Calculated properties

PbGeSi (C2) / DFT-PBEsol / electronic DOS in a window of about ±0.4 eV centered on the Fermi energy: 0.303 states/eV per atom
CuMg6Sn (Amm2, #38) / revPBE / electronic DOS in a window of about ±0.4 eV centered on the Fermi energy: 0.392 states/eV per atom
B20 AlPt, neutral aluminum-on-platinum antisite (Al_Pt), 32-atom supercell / WC / electronic DOS in a window of about ±0.4 eV centered on the Fermi energy: 0.178 states/eV per atom
Li2CdPd (Fm-3m), In substituting for Cd, 25% In / DFT (r2SCAN) (remark: doubtful) / electronic DOS in a window of about ±0.4 eV centered on the Fermi energy: 0.272 states/eV per atom